orthorhombic O6 Pt3 Zn1 (Cmmm) by GGA-PBEsol -> minimum optical phonon frequency ω_min at the Γ point (imaginary modes negative) 103.5 cm-1, mean phonon thermal conductivity κph at a temperature of 300 K 24.88 W/m·K, average lattice thermal conductivity of the isotopically pure crystal at 300 K 25.35 W/m·K